Simulation summary

compound; symmetry; case; method; remark; result
monoclinic HfO2; P21/c; Ti on Hf's site next to interstitial F, charge -2, spin 1/2, about C1 symmetry, nucleus: Hf with 7 O at 2.01 to 2.32 Å, 3.72 Å from the atom with the most spin; PBEsol on HSE06 geometries; -; net spin within the atom's Voronoi cell 0.010 electrons
rutile TiO₂; -; Tc at the Ti position, charge -1, spin 1, about D2h symmetry, nucleus: Tc with 6 O at 2.00 to 2.05 Å, part of the defect and with the most spin; HSE; -; "net spin within the atom's Voronoi cell 1.680 electrons; s-projected spin magnetization within the atom's PAW sphere 0.006 electrons; atomic p spin population ρ_p (PAW sphere) 0.005 electrons; integrated d spin density inside the atomic PAW sphere 1.596 electrons; atomic f spin population ρ_f (PAW sphere) 0.001 electrons"
Si-I; -; substitutional Bi paired with substitutional Au, charge -1, spin 1/2, about C1 symmetry, nucleus: Si with 3 Si at 2.32 Å and 1 Au at 2.35 Å, 4.13 Å from the atom with the most spin; HSE; -; "net spin within the atom's Voronoi cell 0.013 electrons; s-projected spin magnetization within the atom's PAW sphere -0.002 electrons; atomic p spin population ρ_p (PAW sphere) -0.004 electrons; integrated d spin density inside the atomic PAW sphere 0.005 electrons"
cubic Y₂O₃; -; Sb at the Y position, charge -3, spin 1/2, on the Y site with 6 O at a mean 2.28 Å, about C2 symmetry, nucleus: Y with 6 O at 2.19 to 2.35 Å, 5.85 Å from the atom with the most spin, mean of 2 alike; PBEsol on HSE06 geometries; this charge is never the stable one; net spin within the atom's Voronoi cell 0.004 electrons
HfSiO4; I41/amd; Co on Hf's site, charge -1, spin 2, about C2v symmetry, nucleus: Co with 6 O at 2.03 to 2.12 Å, part of the defect and with the most spin; PBEsol on HSE06 geometries; -; net spin within the atom's Voronoi cell 3.011 electrons
4H-SiC; P6₃mc; Mg at the Si position paired with Ga at the Si position, 4H polytype, charge -1, spin 1, on the hexagonal site of Si and the quasi-cubic site of Si, about C1 symmetry, nucleus: Si with 4 C at 1.81 to 1.89 Å, 1.81 Å from the atom with the most spin; PBEsol on HSE06 geometries; the ground state is unsure; net spin within the atom's Voronoi cell 0.011 electrons
beta-Ga₂O₃; -; In at the Ga position paired with Fe at the Ga position, charge +1, spin 2, on the Ga site with 6 O at a mean 2.00 Å and the Ga site with 6 O at a mean 2.00 Å, about C1 symmetry, nucleus: Fe with 6 O at 1.82 to 2.10 Å, part of the defect and with the most spin; PBEsol on HSE06 geometries; the ground state is unsure; net spin within the atom's Voronoi cell 3.201 electrons
alpha-Al₂O₃; R-3c; Cl at the O position paired with Ca at the Al position, charge +2, spin 1, about C1 symmetry, nucleus: Al with 6 O at 1.80 to 2.11 Å, 5.9 Å from the atom with the most spin; PBEsol on HSE06 geometries; -; net spin within the atom's Voronoi cell -0.002 electrons
alpha-GaN; -; Li interstitial paired with Mn at the Ga position, charge 0, spin 5/2, about Cs symmetry, nucleus: Mn with 4 N at 1.99 to 2.15 Å and 1 Li at 2.31 Å, part of the defect and with the most spin; HSE; -; "net spin within the atom's Voronoi cell 4.529 electrons; s-projected spin magnetization within the atom's PAW sphere 0.033 electrons; atomic p spin population ρ_p (PAW sphere) 0.072 electrons; integrated d spin density inside the atomic PAW sphere 4.282 electrons"
monoclinic ZrO₂; P2₁/c; Ni at the Zr position, charge +2, spin 1, about C1 symmetry, nucleus: Zr with 7 O at 2.03 to 2.38 Å, 2.38 Å from the atom with the most spin; DD-PBE0 on HSE06 geometries; a lower, rearranged state exists; net spin within the atom's Voronoi cell -0.020 electrons
HfZrO4; Pc; N on O's site next to Si on Hf's site, polar orthorhombic phase, Hf and Zr in alternate (001) planes, charge 0, spin 1/2, on the O site with 2 Hf and 1 Zr at a mean 2.11 Å, about C1 symmetry, nucleus: Hf with 6 O at 2.10 to 2.22 Å and 1 N at 2.25 Å, 2.25 Å from the atom with the most spin; r²SCAN on HSE06 geometries; this charge is never the stable one; net spin within the atom's Voronoi cell -0.005 electrons
2H-AlN; -; N interstitial paired with Si at the Al position, charge +1, spin 1/2, about Cs symmetry, nucleus: Al with 5 N at 1.90 to 2.17 Å, 2.17 Å from the atom with the most spin; DD-PBE0 on HSE06 geometries; -; net spin within the atom's Voronoi cell -0.002 electrons
zinc-blende GaP; F-43m; Zr on Ga's site, charge -1, spin 1, about Td symmetry, nucleus: Zr with 4 P at 2.51 to 2.52 Å, part of the defect and with the most spin; PBEsol on HSE06 geometries; a mean over unlike nuclei or directions; net spin within the atom's Voronoi cell 0.907 electrons
diamond-cubic Ge; -; substitutional Nb, at the measured lattice, charge -1, spin 1, about Td symmetry, nucleus: Nb with 4 Ge at 2.53 Å, part of the defect and with the most spin; r²SCAN on HSE06 geometries; a mean over unlike nuclei or directions; net spin within the atom's Voronoi cell 1.542 electrons
zinc blende GaAs; F-43m; Ta at the Ga position, charge 0, spin 1, about Td symmetry, nucleus: Ga with 4 As at 2.45 Å, 8.03 Å from the atom with the most spin, mean of 12 alike; PBEsol on HSE06 geometries; -; net spin within the atom's Voronoi cell 0.002 electrons
C; Fd-3m; Mg on C's site next to S on C's site, charge -1, spin 1/2, about Cs symmetry, nucleus: C with 3 C at 1.50 to 1.52 Å and 1 S at 1.84 Å, 1.84 Å from the atom with the most spin; r²SCAN on HSE06 geometries; "this charge is never the stable one; probably depends on the cell's size"; net spin within the atom's Voronoi cell 0.142 electrons